1. alpha-quartz SiO2 (space group P3221), S on O's site next to interstitial H, net spin 0 μB at charge +1 and 1 μB at charge 0, in a metastable form at charge 0: HISS (remark: a lower electronic state was found; one charge is never the lowest (negative U); such values missed their lab check) relaxation energy in charge state +1, from the equilibrium geometry of charge state 0 4.89 eV, relaxation energy in charge state 0, from the equilibrium geometry of charge state +1 2.23 eV
2. sinoite (Si2N2O), O-on-N antisite defect, net spin 0 μB at charge -1 and 1 μB at charge -2, in a metastable form at charge -1: r²SCAN (remark: one charge is never the lowest (negative U); such values missed their lab check) relaxation energy in charge state -1, from the equilibrium geometry of charge state -2 1.75 eV, Huang–Rhys factor on the q = -1 potential energy surface, starting from the q = -2 structure 53, effective phonon frequency ħΩ for charge state -1 in the -1/-2 configuration coordinate diagram 29 meV, effective phonon frequency ħΩ for charge state -2 in the -1/-2 configuration coordinate diagram 32 meV, emission bandwidth at 0 K for hole capture by a center of charge -2 0.52 eV
3. MgO (space group Fm-3m), Fe on Mg's site, net spin 5 μB at charge +1 and 4 μB at charge 0: HISS (remark: such values missed their lab check) relaxation energy in charge state +1, from the equilibrium geometry of charge state 0 1.31 eV, Huang–Rhys factor on the q = +1 potential energy surface, starting from the q = 0 structure 16, effective phonon frequency ħΩ for charge state +1 in the +1/0 configuration coordinate diagram 77 meV, relaxation energy in charge state 0, from the equilibrium geometry of charge state +1 1.33 eV, Huang–Rhys factor on the q = 0 potential energy surface, starting from the q = +1 structure 17, effective phonon frequency ħΩ for charge state 0 in the +1/0 configuration coordinate diagram 77 meV
4. cubic BAs, Ta-for-B substitution: DD-RSH-CAM (remark: unreliable, as a larger cell changes the relaxation energy greatly) reorganisation energy λ for electron capture by a centre of charge +1 0.08 eV